According to r2SCAN meta-GGA, a Ru (10$\bar{1}$1) grain boundary with F at interstitial site 1 and substitutional Si at the tight site has a segregation energy per point defect of -1.13 eV, a grain boundary energy of -2.18 J/m2, a volume expansion per unit boundary area of 2.15 Å and a specific resistance γ$_{R}$ of 1.053 fΩ m².
At the PET-MAD (a learned potential) level, a Σ17(410) grain boundary in Cu with S in hole 1 and S for its tight atom shows a segregation energy per point defect of -0.827 eV and a volume expansion per unit boundary area of 1.64 Å.
At the PET-MAD (a learned potential) level, a Σ27(115) grain boundary in Cu, second form, with Si in hole 1 and H in hole 2 shows a segregation energy per point defect of 0.0714 eV, a grain boundary energy of 0.938 J/m2 and a volume expansion per unit boundary area of 1.09 Å.
At the PET-MAD (a learned potential) level, a (10-13) grain boundary in Ru with O in hole 1 and its roomy atom taken out and O for its tight atom shows a segregation energy per point defect of -1.27 eV, a grain boundary energy of -0.495 J/m2 and a volume expansion per unit boundary area of 2.07 Å.
According to PET-MAD (a learned potential), the Σ3(112) GB in Mo with interstitial O at site 2 in a 2× supercell has a segregation energy per point defect of -1.00 eV, a grain boundary energy of -0.0718 J/m2 and a volume expansion per unit boundary area of 0.301 Å.
At the PET-MAD (a learned potential) level, Cu Σ5(310) GB + C_i (site 1) + C_Cu (tight site) shows a segregation energy per point defect of -0.329 eV, a grain boundary energy of 0.423 J/m2 and a volume expansion per unit boundary area of 0.678 Å.
According to PET-MAD (a learned potential), a Σ7 twist (111) grain boundary in Cu with O in hole 1 has a segregation energy per point defect of -0.486 eV, a grain boundary energy of 0.169 J/m2 and a volume expansion per unit boundary area of 0.249 Å.
According to r²SCAN (VASP, on a learned potential's structure, coarse mesh), a (10$\bar{1}$1) grain boundary in Ru with interstitial C at site 2 and substitutional C at the loose site (3-fold supercell) has a segregation energy per point defect of -0.0458 eV and a grain boundary energy of 0.558 J/m2.
At the PET-MAD (a learned potential) level, the Ru (11$\bar{2}$1) grain boundary (structure 2) with S at interstitial site 1 shows a segregation energy per point defect of -2.72 eV, a grain boundary energy of 0.398 J/m2 and a volume expansion per unit boundary area of 0.229 Å.
At the PET-MAD (a learned potential) level, a Ru (10$\bar{1}$1) grain boundary with C at interstitial site 3 and substitutional S at the tight site shows a segregation energy per point defect of -0.0744 eV, a grain boundary energy of 0.217 J/m2 and a volume expansion per unit boundary area of 2.01 Å.
At the PET-MAD (a learned potential) level, a Σ9(221) Mo grain boundary with the atom at the compressed site removed shows a segregation energy per point defect of -2.66 eV, a grain boundary energy of 2.01 J/m2 and a volume expansion per unit boundary area of 0.196 Å.
According to PET-MAD (a learned potential), a Σ13(510) grain boundary in Mo with S for its roomy atom has a segregation energy per point defect of -0.578 eV, a grain boundary energy of 1.31 J/m2 and a volume expansion per unit boundary area of 0.980 Å.
According to r²SCAN (VASP, on a learned potential's structure, cutoff ev: 450, mesh ang: 56), a Cu Σ11(113) GB with a vacancy at the compressed site (2× supercell) has a segregation energy per point defect of -0.0147 eV and a grain boundary energy of 1.23 J/m2.
At the r2SCAN meta-GGA level, a Σ11(113) grain boundary in Cu with C in hole 2 and S for its roomy atom, in a 4-fold cell shows a segregation energy per point defect of -0.329 eV, a grain boundary energy of 0.108 J/m2 and a volume expansion per unit boundary area of 0.615 Å.
At the r2SCAN meta-GGA level, a Σ5(310) grain boundary in Cu with P in hole 1 shows a segregation energy per point defect of -0.457 eV and a volume expansion per unit boundary area of 0.756 Å.
At the PET-MAD (a learned potential) level, a Σ3(112) grain boundary in W with Si for its roomy atom shows a segregation energy per point defect of -0.68 eV and a volume expansion per unit boundary area of 1.11 Å.
At the PET-MAD (a learned potential) level, a Ru (10$\bar{1}$4) grain boundary with C at interstitial site 1 and substitutional O at the tight site shows a segregation energy per point defect of -1.19 eV, a grain boundary energy of 0.175 J/m2 and a volume expansion per unit boundary area of 0.545 Å.
According to PET-MAD (a learned potential), the Σ11(332) molybdenum grain boundary doped with interstitial carbon (site 1) and with the host atom removed from its largest-volume site has a segregation energy per point defect of -0.974 eV and a volume expansion per unit boundary area of 0.886 Å.
At the PET-OMATPES (a learned potential) level, Σ9(221) Co with N_i at GB site 1 shows a segregation energy per point defect of -0.546 eV and a volume expansion per unit boundary area of 0.422 Å.
At the LDA (VASP, on a learned potential's structure) level, the Cu Σ5(310) grain boundary co-doped with one O atom in each of interstitial voids 1 and 2 and one C atom in void 3 shows a segregation energy per point defect of -0.996 eV and a grain boundary energy of -1.38 J/m2.
According to r²SCAN (our DFT code, relaxing), a Σ3(111) grain boundary in Ir with H at interstitial sites 2 and 3 (2-fold supercell) has a segregation energy per point defect of -0.416 eV, a grain boundary energy of -0.874 J/m2 and a volume expansion per unit boundary area of 0.603 Å.
According to PET-MAD (a learned potential), a Σ5(310) grain boundary in W with S for its tight atom has a segregation energy per point defect of -3.14 eV and a volume expansion per unit boundary area of 1.03 Å.